Simulation summary

| Formula | Space group | Functional | Effective mass of conduction electrons along a direction inclined 3° to the reciprocal lattice vector a* [m₀] | Effective mass of electrons at an angle of 3° to the crystallographic c axis [m₀] |
|---|---|---|---|---|
| C14H10ClNO2 | Cc | r2SCAN+rVV10 | 6.2 | 35 |